First-principles data

[r2SCAN+rVV10] Cs3PaNp2Se6 (space group C2/m): DOS(E_F) = 0.46 per eV per atom